Computed values

r²SCAN+rVV10 run on GaInCl4 in Pnma finished: magnitude of e²qQ/h at the Ga site = 4.01 MHz, frequency of the uppermost Ga NQR line = 2.02 MHz
r2SCAN run on VHf2Si2 in P4/mbm finished: magnitude of e²qQ/h at the V site = 1.56 MHz, frequency of the uppermost V NQR line = 0.322 MHz, electric field gradient Vzz at Si = 2.04 ×10²¹ V/m², EFG asymmetry parameter η at the Si site = 0.19
r2SCAN run on VFe14Ge in Cmmm finished: magnitude of e²qQ/h at the Ge site = 8.08 MHz, frequency of the uppermost Ge NQR line = 1.33 MHz
r2SCAN run on AlPt4Mg2Si3 in P-4m2 finished: magnitude of e²qQ/h at the Al site = 4.23 MHz, frequency of the uppermost Al NQR line = 1.27 MHz
r²SCAN+rVV10 run on NpHICl in R3m finished: magnitude of e²qQ/h at the I site = 144 MHz, frequency of the uppermost I NQR line = 43.1 MHz, electric field gradient Vzz at Cl = 0.32 ×10²¹ V/m², EFG asymmetry parameter η at the Cl site = 0.15, magnitude of e²qQ/h at the Cl site = 0.638 MHz, frequency of the uppermost Cl NQR line = 0.320 MHz
r²SCAN+rVV10 run on AlGaHgSe4 in I-4 finished: magnitude of e²qQ/h at the Al site = 2.47 MHz, frequency of the uppermost Al NQR line = 0.740 MHz, electric field gradient Vzz at Se = -15.7 ×10²¹ V/m², EFG asymmetry parameter η at the Se site = 0.58
r2SCAN run on Mo2Zr2C3 in C2/m finished: magnitude of e²qQ/h at the Mo site = 7.30 MHz, frequency of the uppermost Mo NQR line = 2.18 MHz
r2SCAN run on Sr2InSn6 in Immm finished: magnitude of e²qQ/h at the In site = 411 MHz, frequency of the uppermost In NQR line = 68.1 MHz
r²SCAN+rVV10 run on C18H12N2NiS2 in P21/c finished: magnitude of e²qQ/h at the Ni site = 22.9 MHz, frequency of the uppermost Ni NQR line = 11.5 MHz, electric field gradient Vzz at S = 17.8 ×10²¹ V/m², EFG asymmetry parameter η at the S site = 0.49, magnitude of e²qQ/h at the S site = 29.8 MHz, frequency of the uppermost S NQR line = 15.5 MHz
r2SCAN run on Na2Mg(SeO4)2·2H2O in P-1 finished: magnitude of e²qQ/h at the Mg site = 6.69 MHz, frequency of the uppermost Mg NQR line = 1.91 MHz, electric field gradient Vzz at Se = -2.96 ×10²¹ V/m², EFG asymmetry parameter η at the Se site = 0.34
r2SCAN run on Ti2AuGa in P4/mmm finished: magnitude of e²qQ/h at the Ga site = 36.2 MHz, frequency of the uppermost Ga NQR line = 18.1 MHz
r²SCAN+rVV10 run on C4H13NO6P2Zn in P-1 finished: magnitude of e²qQ/h at the Zn site = 10.5 MHz, frequency of the uppermost Zn NQR line = 2.88 MHz
r2SCAN run on Ba2ThPoO6 in R-3 finished: magnitude of e²qQ/h at the O site = 1.81 MHz, frequency of the uppermost O NQR line = 0.502 MHz
r²SCAN+rVV10 run on PdCuTe4 in P2/m finished: magnitude of e²qQ/h at the Pd site = 22.9 MHz, frequency of the uppermost Pd NQR line = 6.48 MHz
r2SCAN run on Ti3SbN in Cmcm finished: magnitude of e²qQ/h at the N site = 0.420 MHz, frequency of the uppermost N NQR line = 0.410 MHz
r2SCAN run on Ni9HfGe2 in P4/mmm finished: magnitude of e²qQ/h at the Ge site = 1.06 MHz, frequency of the uppermost Ge NQR line = 0.177 MHz
r²SCAN+U run on NpSrCsBr6 in P-31c finished: magnitude of e²qQ/h at the Sr site = 8.75 MHz, frequency of the uppermost Sr NQR line = 1.46 MHz, electric field gradient Vzz at Br = -5.92 ×10²¹ V/m², EFG asymmetry parameter η at the Br site = 0.99, magnitude of e²qQ/h at the Br site = 44.2 MHz, frequency of the uppermost Br NQR line = 25.4 MHz
r²SCAN+rVV10 run on BiVTi in I4/mmm finished: magnitude of e²qQ/h at the V site = 2.50 MHz, frequency of the uppermost V NQR line = 0.536 MHz, electric field gradient Vzz at Bi = -29.2 ×10²¹ V/m², EFG asymmetry parameter η at the Bi site = 0.00, magnitude of e²qQ/h at the Bi site = 298 MHz, frequency of the uppermost Bi NQR line = 49.7 MHz
r²SCAN+rVV10 run on IrNaKBr6 in P312 finished: magnitude of e²qQ/h at the Na site = 1.07 MHz, frequency of the uppermost Na NQR line = 0.535 MHz, electric field gradient Vzz at Br = 44.6 ×10²¹ V/m², EFG asymmetry parameter η at the Br site = 0.13, magnitude of e²qQ/h at the Br site = 333 MHz, frequency of the uppermost Br NQR line = 167 MHz
r²SCAN+rVV10 run on C18H26MgN8O10S2 in P-1 finished: magnitude of e²qQ/h at the S site = 40.0 MHz, frequency of the uppermost S NQR line = 22.3 MHz
r2SCAN run on CuLaCa2 in P4mm finished: magnitude of e²qQ/h at the Cu site = 1.59 MHz, frequency of the uppermost Cu NQR line = 0.794 MHz
r2SCAN run on Ir2Li6Ge in R-3m finished: magnitude of e²qQ/h at the Ge site = 87.6 MHz, frequency of the uppermost Ge NQR line = 14.6 MHz
r²SCAN+rVV10 run on HgCuKS2 in P2/c finished: magnitude of e²qQ/h at the Cu site = 57.2 MHz, frequency of the uppermost Cu NQR line = 28.6 MHz, electric field gradient Vzz at S = 4.81 ×10²¹ V/m², EFG asymmetry parameter η at the S site = 0.80, magnitude of e²qQ/h at the S site = 8.08 MHz, frequency of the uppermost S NQR line = 4.45 MHz
r²SCAN+rVV10 run on CaRb3Ge2Cl9 in P-3m1 finished: magnitude of e²qQ/h at the Ge site = 0.579 MHz, frequency of the uppermost Ge NQR line = 0.096 MHz